Computed values

net ALD reaction RuCl4(g) + 2/3 Al(CH3)3(g) → Ru(s) + 2 CH3Cl(g) + 2/3 AlCl3(g) by RPBE//rev-vdW-DF2 (remark: this method missed its lab check, putting depositions too far uphill) -> electronic reaction energy -3.18 eV, reaction free energy with each gas at 1 bar (200 °C) -3.52 eV, reaction free energy with each gas at 1 bar (300 °C) -3.60 eV, reaction free energy with each gas at 1 bar (400 °C) -3.67 eV
net ALD reaction MoOCl4(g) + 1/2 CH3CH(CH3)OH(g) → Mo(s) + 4 HCl(g) + 3/2 CO(g) by RPBE//rev-vdW-DF2 (remark: this method missed its lab check, putting depositions too far uphill) -> electronic reaction energy 3.46 eV, reaction free energy with each gas at 1 bar (200 °C) 0.32 eV, reaction free energy with each gas at 1 bar (300 °C) -0.24 eV, reaction free energy with each gas at 1 bar (400 °C) -0.80 eV